First-principles data

Crystal & System & Functional & Remark & Result \\
\hline
hydroxylated h-La$_2$O$_3$(0001) with 10.0 OH nm⁻² & reaction MoO2Cl2 → MoO2Cl* + Cl*, 1.20 nm² periodic slab model & r²SCAN+rVV10 & this method missed its lab check on barriers; a higher saddle may lie on the way; an unconfirmed saddle; includes a surface proton's move; other bonds change too; the slab has a lower form; the surface has many forms, and lower ones may exist & activation barrier (from the adsorbed state) 0.12 eV \\
a-Si$_3$N$_4$ slab terminated by NH$_2$ (4.3 nm⁻²) and NH (4.3 nm⁻²) & reaction [C5H7O2]* + Mo(C6H6)2 → [C5H7O2]Mo(C6H6)* + C6H6 at a full inhibitor layer of acetylacetone (enol) (bound by Hacac + NH2* → C5H7O2* + NH3; 3.4 per nm²), less one molecule per cell,, 1.16 nm² periodic slab model & HSE06-D3(BJ)//r²SCAN+rVV10 & not checked against measurements; from a constrained structure, not a true saddle; its edge-sharing tetrahedra may be unusually reactive; one patch of a glass that a learned potential made; the slab has a lower form & activation barrier (from the adsorbed state) 1.65 eV \\
NH$_2$-terminated α-cristobalite SiO$_2$(101) (4.9 NH$_2$/nm²) & reaction N-H* + RuCp2 → N-Ru(C5H5)* + CpH (RuCp2 = bis(cyclopentadienyl)ruthenium), 1.63 nm² periodic slab model & r²SCAN+rVV10 & this method missed its lab check on barriers; a higher saddle may lie on the way; the slab has a lower form; the surface is metastable, as it has a lower form & activation barrier (from the adsorbed state) 2.52 eV; transition-state energy (relative to the separated reactants) 1.71 eV \\
($\bar{1}$11) facet of monoclinic HfO$_2$ bearing 2.3 terminal and 6.9 bridging chlorine atoms per square nanometer & reaction Ru(dmbd)(CO)3 → Ru(dmbd)(CO)2* + CO (Ru(dmbd)(CO)3 = tricarbonyl(2,3-dimethylbutadiene)ruthenium), 1.31 nm² periodic slab model & rev-vdW-DF2//r²SCAN+rVV10 & r2SCAN+rVV10 missed its lab check on barriers; includes the strain of a crowded layer & activation barrier (from the adsorbed state) 1.69 eV; transition-state energy (relative to the separated reactants) 1.17 eV \\
non-crystalline Ta$_2$O$_5$ with 4.7 OH nm⁻², on which O-H* + MoO$_2$Br$_2$ → O-MoO$_2$Br* + HBr has taken place & reaction MoO2Br* + H2 → MoHO2* + HBr, 1.27 nm² periodic slab model & HSE06-D3(BJ)//r²SCAN+rVV10 & not checked against measurements; one patch of a glass that a learned potential made; the adsorbed and transition states count from slightly different forms of the surface; the precursor's own reaction is doubtful; the slab has a lower form & activation barrier (from the adsorbed state) 1.57 eV \\
bare Ru(0001) & reaction C5H7N2* + H2 → IMe + H* at a full inhibitor layer of 1,3-dimethylimidazol-2-ylidene (bound by IMe → C5H7N2* + ½ H2; 3.8 per nm²), 1.57 nm² cell & r²SCAN+rVV10 & this method missed its lab check on layers' densities and losses; a barrierless path may exist; the saddle may be that of another motion & activation barrier (from the adsorbed state) 0.38 eV; transition-state energy (relative to the separated reactants) 0.33 eV; largest barrier from a minimum on the path itself 0.57 eV \\
bare TiN(100) & reaction [C8H17O3P]H* + MoCl5 → [C8H17O3P]MoCl4* + HCl at a full inhibitor layer of octylphosphonic acid (bound by OctPO3H2 → PC8H18O3* + ½ H2; 5.0 per nm²), 1.78 nm² cell & r²SCAN+rVV10 & not checked against measurements; a higher saddle may lie on the way; the adsorbed precursor is ionized, so this holds only at about one per cell & activation barrier (from the adsorbed state) 0.89 eV \\
clean c-TaN(100), distorted & reaction MoO2(acac)2 → C10H13MoO6* + H* (by C-H scission, on the surface's metal atoms; MoO2(acac)2 = bis(acetylacetonato)dioxomolybdenum), 1.54 nm² periodic slab model & r²SCAN+rVV10 & this method missed its lab check on barriers; a structure isn't fully relaxed; crowded by its periodic images; its electronic state is in doubt; other bonds change too; the adsorbed molecule has a nearly broken bond; the ideal slab's distortion is peculiar to this cell & activation barrier (from the adsorbed state) 0.58 eV \\
bare (111) face of copper & reaction Al(iBu)3 → AlC8H18* + C4H8* + H* (in which further bonds part too; Al(iBu)3 = triisobutylaluminium), 1.48 nm² periodic slab model & optB88-vdW//r²SCAN+rVV10 & r2SCAN+rVV10 missed its lab check on barriers; a lower path may exist & activation barrier (from the adsorbed state) 0.95 eV; transition-state energy (relative to the separated reactants) -0.61 eV \\